DFT results

formula  symmetry  method  volume [Å³ per atom]
La₂Rh₃ZnSb₄  P4̄m2, tetragonal  r²SCAN  22.1
Zr6VRu5  Immm  r²SCAN  17.6